Calculated properties

[DFT-r2SCAN] LiPd2Au9 (P-3m1): lowest optical phonon frequency at Γ (imaginary shown as negative) = 46.10 1/cm